First-principles data

PBEsol+SOC gives the MnCo2Al (110) surface (space group Fm-3m) (6.0 Å film) a computed band gap of 0.00 eV.

GAM predicts that Co2NiAg (space group P4mm) has a density of states within about 0.2 eV of the Fermi level of 1.012 states/eV per atom, a mean Fermi velocity of 2.863 10⁵ m/s, a spin polarisation near the Fermi level of -72.02 % and a largest spin moment on one atom of 1.853 μB.

SevenNet-l3i5 (machine-learned potential) predicts that the (110) surface of Ni2AgSi (space group P4/mmm) (5.8 Å film) has a surface energy of 1.11 J/m2.

r²SCAN predicts that a neutral Cr monovacancy (V_Cr) in CrNi3 (space group P63/mmc) (24-atom cell) has a density of states within about 0.4 eV of the Fermi level of 1.230 states/eV per atom, a spin polarisation near the Fermi level of -37.14 %, a net spin moment of the cell of 3.274 μB and a largest spin moment on one atom of 2.663 μB.

PET-MAD-S 1.6 (machine-learned potential) predicts that Pt5Se7STe2 (space group P-1) (close pair) (remark: doubtful: it includes the strain energy of another functional's geometry) has an interaction energy of the pair (negative for attraction) of 0.003 eV.

r²SCAN predicts that a (010) thin film of IrCo (about 8 Å thick ({0001} on the underlying hexagonal axes), with Ni for the outermost Co) (remark: doubtful) has a work function of 5.25 eV.

HSE06 predicts that Zn2SiO4 (space group I-42m) (remark: doubtful: it includes the strain energy of another functional's geometry) has a formation energy of -2.18 eV/atom. Measurements on Zn2SiO4 (R-3) find a formation enthalpy of -1636.7 kJ/mol (298 K).

MACE-MPA-0 (machine-learned potential) gives ScIn5CN5 (space group P1) (close pair) an interaction energy of the pair (negative for attraction) of -0.007 eV.

HSE06 predicts that a neutral B-on-Sb antisite defect (B_Sb) in B4PAs2Sb (space group R3m) (32-atom cell, from the pure elements) (remark: doubtful: it includes the strain energy of another functional's geometry) has a formation energy of 1.67 eV.

HSE06 gives dolomite-type BaB2SnO6 a computed widest gap near the Fermi level of 5.712 eV and a computed gap between filled and empty levels of 5.712 eV.

r2SCAN-L predicts that a neutral Ga monovacancy (V_Ga) (site 1 of 4) in Ga2AlNP2 (space group Cm) (36-atom cell, from the pure elements) (remark: doubtful: it includes the strain energy of another functional's geometry) has a formation energy of 0.97 eV.

PBEsol predicts that a Cu-for-Co substitution (Cu_Co) (site 1 of 2) in Ti2IrRhCo2Al2 (space group P-4m2) (1 in 8) has a density of states within about 0.4 eV of the Fermi level of 0.543 states/eV per atom, a spin polarisation near the Fermi level of 24.53 %, a net spin moment of the cell of 5.854 μB and a largest spin moment on one atom of 0.934 μB.

SevenNet-l3i5 (machine-learned potential) predicts that Sc3Sb2S (space group P-3m1) has a volume of 22.8 Å³/atom.

OFR2 predicts that a neutral Ba monovacancy (V_Ba) in AlB2-type BaGa2 (space group P6/mmm) (24-atom cell) has a density of states within about 0.4 eV of the Fermi level of 0.613 states/eV per atom.

MACE-MPA-0 (machine-learned potential) predicts that NiPdAl2 (space group P21) has a volume of 13.6 Å³/atom.

PBEsol predicts that the HfFeIrGa (110) surface (space group F-43m) (6.5 Å film) has a density of states within about 0.2 eV of the Fermi level of 0.934 states/eV per atom, a spin polarisation near the Fermi level of -47.77 % and a largest spin moment on one atom of 1.983 μB.